Computed values

Q: What does r²SCAN give for Al4CoLa [Pmma]?
A: The plasma frequency along the a axis is 1.6 eV, the plasma frequency along the b axis is 1.4 eV and the c-axis plasma frequency is 1.9 eV.

Q: What does PBEsol + spin-orbit coupling give for Al5Ba5Pb [P-6m2]?
A: The plasma frequency along the a axis is 2.1 eV and the c-axis plasma frequency is 2.3 eV.